DFT results

interstitial H near the interface of pseudomorphic Ge on Si(001), 5.8 Å into the Ge from interface 1, bonded to 2 Ge at charge +1, bonded to 1 Ge at charge -1 by HSE (remark: one site in one model; a charge may be bound only by the small cell; this method missed its lab check) => isotropic part of the 73Ge hyperfine tensor at the atom with the largest spin, charge state 0 -30.8 MHz
a Ge vacancy near the interface of HfO2 on Ge(001), 7.5 Å into the Ge from interface 1, the upper (001) face of Ge against HfO2, at a site bonded to 4 Ge by HSE (remark: one site in one model; this method missed its lab check) => isotropic part of the 73Ge hyperfine tensor at the atom with the largest spin, charge state -3 -172.2 MHz
H_i near the SiO2/Si0.75Ge0.25(110) interface, Si0.75Ge0.25 strained to Si, Si0.75Ge0.25 side of interface 2 at 9.4 Å, 1 Ge + 1 Si bonded (q = +1) and 1 Si bonded (q = -1) by HSE (remark: one site in one model; this method missed its lab check) => isotropic part of the 73Ge hyperfine tensor at the atom with the largest spin, charge state 0 -49.0 MHz
a Ga dangling bond (backed by three N) with Ge in place of the Ga near the interface of SiO2 on the polar faces of Al0.25Ga0.75N, 0.6 Å into the Al0.25Ga0.75N from interface 1, the metal face, (0001), of Al0.25Ga0.75N against SiO2 by HSE (remark: one site in one model; this method missed its lab check) => isotropic part of the 73Ge hyperfine tensor at the atom with the largest spin, charge state +1 -476.6 MHz